Calculated properties

orthorhombic AgAl4 (Immm) by r2SCAN → wavelength at the reflectance minimum 610 nm, dip reflectance 79 %
rhombohedral CePrN2 (R-3m) by r2SCAN → average volume of cerium atoms by Bader partitioning 17.8 Å3, average volume of praseodymium atoms by Bader partitioning 18.8 Å3, average volume of nitrogen atoms by Bader partitioning 15.5 Å3
tetragonal LaNiAs (I41md) by r2SCAN → modulus of rigidity 44.8 GPa, Young's modulus of elasticity 117 GPa, lateral contraction ratio ν 0.31, volumetric mass density 7.34 g cm⁻³, hydrostatic bulk modulus 103 GPa, universal anisotropy 0.10
orthorhombic K2PtSeS (Imm2) by r2SCAN+rVV10 → hole effective mass along the a axis 0.81 m₀, c-axis hole mass m_h,c 2.0 m₀